DFT results

Compound, Space group, Functional, net spin moment [μ_B/atom]
orthorhombic HfIrCu, Cmcm, r²SCAN, 0.00
tetragonal ZrZnGe₂, P4/nmm, r²SCAN, 0.00